Crystal; Case; Theory; Remark; Surface formation energy (mean of both faces, relative to the equally strained crystal) [J m⁻²]; Energy difference ΔE relative to the undeformed monoclinic (P21/c) bulk crystal [meV per cation]; Magnitude of the vacuum-level step across the film [eV]
free-standing (010) slab of polar orthorhombic (Pca21) Hf0.5Zr0.5O2 with 6 cation layers; pristine surfaces, applied biaxial strain -3%, c-axis polarization, Hf and Zr occupying alternate cation planes; LDA on r2SCAN+rVV10 geometries; "not checked against measurements; it may have no barrier to the lower form; only metastable"; 2.24; 657.4; 0.02